second transition state in the aqueous cleavage of the Si-O bond of Si(OH)3-OSiH3 (a cluster model of SiO2) by water (helped by F⁻), 3 further explicit waters, etchant at 1 mol/L, associative path; at this point: Si-O breaks and H transfer
functional: ωB97M-V/SMD//B3LYP-D4
bond order (Wiberg) of the Si–O linkage to the departing fragment: 0.37
IAO net charge q(Si) of the central atom: 1.86 e
net atomic charge of the leaving O from IAO population analysis: -0.92 e

the first transition state in the aqueous cleavage of the Si-O bond of Si(CH3)2(CH2OC(O)(C(CH3)(=CH2)))-OCH3 by acid hydrolysis with H3O⁺, 3 further explicit waters, etchant at 1 mol/L, associative path; at this point: Si-O forms and H transfer
functional: ωB97M-V/SMD//B3LYP-D4
bond order (Wiberg) of the Si–O linkage to the departing fragment: 0.49
IAO net charge q(Si) of the central atom: 1.49 e
net atomic charge of the leaving O from IAO population analysis: -0.57 e
Wiberg index for the partially formed Si-O bond: 0.18